| crystal | space group | system | method | remark | quadrupole coupling eQVzz/h of ²⁷Al [MHz] | net spin on the atom (in its Voronoi cell) [electrons] |
|---|---|---|---|---|---|---|
| wurtzite AlN | No. 186 | pair made of a substitutional Si impurity at the Al site and a missing Al atom, charge +1, spin 3/2, about C1 symmetry, nucleus: Al with 4 N at 1.86 to 1.92 Å, 4.6 Å from the atom with the most spin | DD-PBE0 on HSE06 geometries | the ground state is unsure | -4.76 | -0.002 |